DFT results

## SbSeCl [P3m1], sheet, 2 layers
r²SCAN+D3(BJ) results
cleaving energy: 0.30 J m⁻²

## LuBiO3(11-20) slab [R3c], 11.8-Å-thick slab
r²SCAN+D4 results
surface energy per unit area: 1.25 J m⁻²

## SnSSe(001) slab [F-43m], 10.6-Å-thick slab
PBEsol results
surface energy per unit area: 0.32 J m⁻²

## MgZnO2 [Pmma], (100) surface, 14.8 Å film
r2SCAN results
E_vac − E_CBM: 2.31 eV